Computed values

crystal	space group	system	expt.	functional	remark	result
Sn3Pt2S10	C2/m	Br substituting for S (site 1 of 5), 1 in 30	-	r2SCAN+D3(BJ)	-	substitution energy 0.53 eV
ordered Sb₂S₀.₅Te₂.₅	-	nanosheet	-	HSE06	-	ionisation energy 5.11 eV
tetragonal vanadium platinum silicide V₂PtSi₂	P4/mbm, #127	-	-	r2SCAN	-	D(E) averaged from about 0.4 eV below to about 0.4 eV above EF 0.693 states/eV per atom
(0001)-oriented rhombohedral intermetallic Mg₃Au₂Ag₂ surface	R3̄m, #166	film 20.1 angstroms in thickness	-	PBEsol	-	surface energy per unit area 1.05 J/m^2
(111)-oriented cubic CmO₂ surface	Fm3̄m, #225	film 9.3 angstroms in thickness	-	LDA+U	-	surface energy per unit area 0.94 J/m^2
VPO4F	C2/c	neutral P vacancy, 28-atom cell	-	PBEsol	-	net magnetic moment of the simulation cell (spin only) 1 μB; largest single-site spin moment (m_max) 0.132 μB
triclinic ordered InSe₀.₇₅S₀.₂₅	P1, #1	-	-	r2SCAN+D3(BJ)	-	mean atomic volume 26.1 A^3/atom
tetragonal intermetallic TaPt₆Ga	P4/mmm, #123	neutral tantalum-on-gallium antisite defect, 32-atom host supercell	-	r2SCAN	-	D(E) averaged from about 0.4 eV below to about 0.4 eV above EF 0.463 states/eV per atom
hexagonal intermetallic ScCuIn	P6̄2m, #189	-	-	vdW-DF2	doubtful: it includes the strain energy of another functional's geometry	enthalpy of formation -0.23 eV per atom
ordered MoS₀.₅SeTe₀.₅	-	neutral selenium vacancy defect (site 1 of 2) in a sheet, 36 atoms per supercell, pure elements as reference	-	mBEEF	doubtful: it includes the strain energy of another functional's geometry	formation energy 2.72 eV
rutile hafnium dioxide	-	-	HfO2 (phase not stated): band gap 6.0 eV (gate dielectric)	LDA	-	theoretical energy gap 3.79 eV
hexagonal zirconium nickel antimonide Zr₅NiSb₃	P6₃/mcm, #193	tantalum dopant on a zirconium site (8-fold site), site fraction 1/20	-	PET-OMAD-S (machine-learned potential)	-	substitution energy 1.35 eV
tetragonal rubidium potassium rhenium oxide RbK₂ReO₄	I4̄, #82	-	-	PBEsol	-	enthalpy of formation -1.68 eV per atom
tetragonal gallium niobate (GaNbO₄)	I4₁md, #109	(110) face, film 4.6 angstroms in thickness	-	HSE06	-	conduction band minimum below the vacuum level 3.96 eV
silver zinc telluride AgZnTe₂	-	thin film exposing the (110) face, approximately 9 Å thick, with Se on the outermost Te sites	-	PBEsol	doubtful: the cells may differ in a second way, such as a distortion that only some of them made, so their differences needn't come from the stated change	vacuum work function 5.36 eV
(110)-oriented triclinic gadolinium copper oxide Gd₃CuO₆ surface	P1̄, #2	film 5.9 angstroms in thickness	-	HSE06	doubtful: the cells may differ in a second way, such as a distortion that only some of them made, so their differences needn't come from the stated change	theoretical energy gap 2.27 eV
rhombohedral intermetallic LaAu₄AgGa₂	R3̄m, #166	-	-	HSEsol	-	theoretical energy gap 0.00 eV
triclinic IrIn₆Se₂S	P1, #1	-	-	SevenNet-l3i5 (machine-learned potential)	-	enthalpy of formation -0.34 eV per atom
tetragonal intermetallic TiPd₈	I4/mmm, #139	-	-	MS-PBEl	-	D(E) averaged from about 0.2 eV below to about 0.2 eV above EF 0.976 states/eV per atom
orthorhombic Mg₃CuZn₂CdSi₂	Amm2, #38	-	-	rSCAN	doubtful: it includes the strain energy of another functional's geometry	enthalpy of formation -0.04 eV per atom
(100)-oriented tetragonal CuIn₂AsS₂ surface	I4̄m2, #119	film 8.1 angstroms in thickness	-	r2SCAN	-	ionisation energy 4.81 eV
ordered Hf₀.₅Zr₀.₅STe	-	scandium dopant on a hafnium site in a sheet, site fraction 1/6	-	HSE06	doubtful: it includes the strain energy of another functional's geometry	substitution energy -0.30 eV
trigonal sodium barium ruthenium oxide NaBa₃Ru₂O₉	P3̄m1, #164	calcium dopant on a barium site (site 1 of 2), site fraction 1/6	-	HSE06	-	D(E) averaged from about 0.4 eV below to about 0.4 eV above EF 0.179 states/eV per atom
(100)-oriented tetragonal barium silver gallium germanide BaAg₂GaGe surface	P4/nmm, #129	film 4.5 angstroms in thickness	-	PBEsol	-	vacuum work function 3.09 eV
Cd2HgZnSe4	Amm2	In substituting for Cd, 1 in 8	-	HSE06	-	theoretical largest energy gap near the Fermi level 0.874 eV; theoretical electronic gap between occupied and empty levels 0.000 eV
monoclinic strontium copper bismuth selenide SrCuBiSe₃	P2₁/m, #11	-	-	PBEsol	-	enthalpy of formation -0.86 eV per atom
TaSn2S4Se2	Cm	sheet, 2 layers	-	rVV10	doubtful	vacuum work function 5.51 eV
orthorhombic barium calcium zinc sulfide BaCaZnS₃	Cmcm, #63	-	-	HISS	-	theoretical largest energy gap near the Fermi level 3.628 eV; theoretical electronic gap between occupied and empty levels 3.628 eV
trigonal ordered Ta₀.₅Nb₀.₅W₂	P3̄m1, #164	lead dopant on a tantalum site, site fraction 1/6	-	HSE06	-	substitution energy 2.88 eV
monoclinic manganese metagermanate (MnGeO₃)	C2/c, #15	(001) face, film 10.3 angstroms in thickness	-	EV93	not the ground state	largest single-site spin moment (m_max) 4.554 μB
(100)-oriented orthorhombic scandium indium nitride Sc₂InN₃ surface	Pmmn, #59	film 9.6 angstroms in thickness	-	r2SCAN+D3(BJ)+SOC	-	ionisation energy 4.07 eV
rhombohedral ordered Hf₀.₅Ti₀.₅N	R3m, #160	neutral nitrogen vacancy defect (next to 3 Hf and 1 Ti), 28-atom host supercell	-	HSE06	-	D(E) averaged from about 0.4 eV below to about 0.4 eV above EF 0.276 states/eV per atom